compound & case & method & remark & thermodynamic threshold energy at 0 K [eV] \\
\hline
gas-phase dissociative ionization e⁻ + WCl5(SMe) → WCl5 + SMe⁺ (rearranged) + 2 e⁻ & - & ωB97M-V//ωB97X-D3(BJ) & not checked against measurements; far from the other functionals & 8.99 \\
gas-phase dissociative electron attachment e⁻ + Ge(allyl)Me3 → Ge(allyl)Me2⁻ + CH3 & - & CCSD(T)//ωB97X-D3(BJ) & not checked against measurements & 1.99 \\
gas-phase ion-pair formation e⁻ + InBr3(NHMe2) → InBr2(NHMe2)⁺ + Br⁻ + e⁻ & - & CCSD(T)//ωB97X-D3(BJ) & not checked against measurements & 6.87 \\
gas-phase dissociative ionization e⁻ + AlCl2(StBu) → AlCl(StBu) + Cl⁺ + 2 e⁻ & - & CCSD(T)//ωB97X-D3(BJ) & not checked against measurements & 17.91 \\
gas-phase dissociative electron attachment e⁻ + Ti(NMe2)3(SMe) → Ti(NMe2)3 + SMe⁻ & - & B2GP-PLYP-D3(BJ)//ωB97X-D3(BJ) & not checked against measurements & 1.94 \\
electron-impact ionization of gaseous MoF$_{5}$(hmds) with loss of the hmds ligand as a neutral, giving MoF$_{5}$⁺ and 2 outgoing electrons & hmds: bis(trimethylsilyl)amido & B2GP-PLYP-D3(BJ)//ωB97X-D3(BJ) & not checked against measurements & 12.86 \\
gas-phase dissociative ionization e⁻ + MnCp(CO)2(NCMe) → MnCp(CO)2⁺ + MeCN + 2 e⁻ & NCMe: acetonitrile & r2SCAN-D4//ωB97X-D3(BJ) & not checked against measurements; a ground state's spin is unsure & 8.53 \\
the gas-phase ion-pair formation e⁻ + W(CO)5(SMe2) → W(CO)4(SMe2)⁻ + CO⁺ + e⁻ & - & ωB97M-V//ωB97X-D3(BJ) & not checked against measurements & 14.61 \\
gas-phase ion-pair formation e⁻ + FeCpEt(CO)2 → FeEt(CO)2⁺ + Cp⁻ + e⁻ & - & PBE0-D3(BJ)//ωB97X-D3(BJ) & not checked against measurements & 8.35 \\
gas-phase dissociative electron attachment e⁻ + Cu(NEt2) → Cu + NEt2⁻ & - & CCSD(T)//ωB97X-D3(BJ) & not checked against measurements & 1.51 \\
gas-phase dissociative electron attachment e⁻ + NbO(OH)(OiPr)2 → Nb(OH)(OiPr)2 + O⁻ & - & PBE0-D3(BJ)//ωB97X-D3(BJ) & not checked against measurements; a ground state's spin is unsure & 6.37 \\
gas-phase dissociative ionization e⁻ + CrO2(OH)(OiPr) → CrO2(OH) + OiPr⁺ (rearranged) + 2 e⁻ & - & B2GP-PLYP-D3(BJ)//ωB97X-D3(BJ) & not checked against measurements; the double hybrid and the other functionals disagree; spin-contaminated & 11.67 \\
gas-phase electron-impact dissociative ionization ZrCl$_{3}$(NSi$_{2}$H$_{6}$) + e⁻ → Cl⁺ + ZrCl$_{2}$(NSi$_{2}$H$_{6}$) + 2e⁻ & - & CCSD(T)//ωB97X-D3(BJ) & not checked against measurements & 17.90 \\
the gas-phase dissociative electron attachment e⁻ + Ti(GeH3)(NMe2)3 → Ti(NMe2)3 + GeH3⁻ & - & PBE0-D3(BJ)//ωB97X-D3(BJ) & not checked against measurements & 0.89 \\
gas-phase ion-pair formation e⁻ + TaCl4(SMe) → TaCl4⁺ + SMe⁻ + e⁻ & - & CCSD(T)//ωB97X-D3(BJ) & not checked against measurements & 8.12 \\
gas-phase dissociative electron attachment e⁻ + ScEt3 → ScEt2⁻ + C2H5 & - & CCSD(T)//ωB97X-D3(BJ) & not checked against measurements; spin-contaminated & 2.11 \\
the gas-phase dissociative electron attachment e⁻ + AlMe2(NC4H8) → AlMe2⁻ + NC4H8 & ligand: pyrrolidino & r2SCAN-D4//ωB97X-D3(BJ) & not checked against measurements & 3.00 \\
gas-phase dissociative ionization e⁻ + HNsBu2 → CH3CH2CH(CH3)NH⁺ (rearranged) + CH3CHCH2CH3 + 2 e⁻ & parent molecule: di-sec-butylamine & CCSD(T)//ωB97X-D3(BJ) & - & 8.27 \\
gas-phase dissociative ionization e⁻ + Hf(OMe)4(OMe2) → Hf(OMe)3(OMe2) + OCH3⁺ (rearranged) + 2 e⁻ & - & ωB97M-V//ωB97X-D3(BJ) & not checked against measurements & 12.32 \\
gas-phase dissociative electron attachment e⁻ + Nb(NtBu)F → NbF + NtBu⁻ & - & CCSD(T)//ωB97X-D3(BJ) & not checked against measurements; some of this molecule's thresholds have a large triples correction & 5.33 \\
the gas-phase dissociative electron attachment e⁻ + TeMe(OtBu) → Te(OtBu)⁻ + CH3 & - & ωB97M-V//ωB97X-D3(BJ) & not checked against measurements & 0.40 \\
gas-phase dissociative ionization e⁻ + Co(NH2)(cod) → Co(cod)⁺ + NH2 + 2 e⁻ & cod: 1,5-cyclooctadiene & ωB97M-V//ωB97X-D3(BJ) & not checked against measurements & 8.46 \\
gas-phase dissociative electron attachment e⁻ + ScCl2(NMe2) → ScCl(NMe2) + Cl⁻ & - & CCSD(T)//ωB97X-D3(BJ) & not checked against measurements & 1.91 \\
gas-phase dissociative electron attachment e⁻ + Ni(OH)(hfac) → Ni(hfac)⁻ + OH & hfac: hexafluoroacetylacetonato & B2GP-PLYP-D3(BJ)//ωB97X-D3(BJ) & not checked against measurements; the double hybrid and the other functionals disagree; a ground state's spin is unsure; spin-contaminated; an electronic state is unsure & 2.58 \\